H_i defect in amorphous In-Mg oxide, cation ratio In:Mg = 5:1, per-site values, averaged / hybrid DFT (HSE06) (remark: a learned potential made the glass; not checked against measurements; some of its traps are shallow in r2SCAN, and may ionise in a larger cell) / reaction energy ΔE for converting the hydride to OH beside two trapped electrons in the -1 charge state: -0.43 eV
interstitial hydrogen in amorphous SnO2, per-site values, averaged / DD-PBE0 (remark: a learned potential made the glass; not checked against measurements; some of its traps are shallow in r2SCAN, and may ionise in a larger cell) / reaction energy ΔE for converting the hydride to OH beside two trapped electrons in the -1 charge state: -1.28 eV